Computed values

Ca2Cu2AsSb (P-6m2), (11-20) surface, 4.3 Å film | PBEsol | surface energy 0.96 J/m2
orthorhombic calcium zirconate (Pnma), (001) slab, film 5.6 angstroms in thickness | HSE06 | surface energy 1.18 J/m2
HfPtSe$_3$Te (C2/m), 2D sheet, 1-layer-thick film | r2SCAN+rVV10 | density of states within about 0.2 eV of the Fermi level 0.186 states/eV per atom
HgGeSe (P3m1), gallium replacing mercury, 11.1% Ga doping | PBEsol | density of states within about 0.4 eV of the Fermi level 0.257 states/eV per atom
BaMg$_6$Ag$_2$ (P4/mmm), neutral vacant silver site, 36-site supercell, all Δμ = 0 relative to the elemental phases | mBEEF (remark: doubtful: it includes the strain energy of another functional's geometry) | formation energy 1.05 eV
FeAl$_6$Si$_2$ (P$\bar{6}$2m) | r2SCAN | density of states within about 0.4 eV of the Fermi level 0.347 states/eV per atom
BaZn$_2$Sb$_2$ (P$\bar{3}$m1), (11$\bar{2}$0) slab, film 4.5 angstroms in thickness | optB88-vdW | ionization potential 3.74 eV
Hf$_6$Rh$_8$NiPt (I4/mmm) | AM05 (remark: doubtful: it includes the strain energy of another functional's geometry) | energy of mixing from Hf3Rh4Ni and Hf3Rh4Pt in the P4/mmm structure -15.14 meV/atom
trigonal Au1 Pt2 Te3 (P-3m1) | SOGGA (remark: doubtful: it includes the strain energy of another functional's geometry) | formation energy -0.22 eV/atom
V$_2$HfTa$_2$C$_5$ (R3m), silicon replacing carbon (next to 3 Hf and 3 Ta), 1 out of 20 | HSE06 | density of states within about 0.4 eV of the Fermi level 0.224 states/eV per atom
Rh (rhodium) (R$\bar{3}$m), (0001) slab, film 13.1 angstroms in thickness | PET-MAD-S 1.6 (machine-learned potential) | surface energy 2.21 J/m2
Au$_8$Ag$_3$Al$_2$ (Cmmm) | r2SCAN | lattice constant a 7.501 Å | lattice constant b 15.19 Å | lattice constant c 4.212 Å | density 13.52 g/cm³ | mean distance to the nearest neighbour 2.653 Å | shortest distance between two atoms 2.577 Å